{"formula": "Li₃Mg₂", "case": "(110)-cut slab, around 9 angstroms thick, outermost lithium swapped out for scandium", "xc": "GGA-PBEsol", "N(E) within ~0.2 eV of E_F [states/eV per atom]": 1.010}
{"formula": "Co₂NiSi₆", "sg": "Immm, no. 71", "xc": "GGA-PBE", "N(E) within ~0.2 eV of E_F [states/eV per atom]": 0.246}
{"formula": "trigonal GST-124", "case": "(10-11) slab, film 3.7 angstroms in thickness", "xc": "GGA-PBEsol", "remark": "doubtful", "N(E) within ~0.2 eV of E_F [states/eV per atom]": 0.501}
{"formula": "TiWSi4", "sg": "F222", "case": "(110) surface, 4.0 Å film", "xc": "GGA-PBEsol", "N(E) within ~0.2 eV of E_F [states/eV per atom]": 0.593}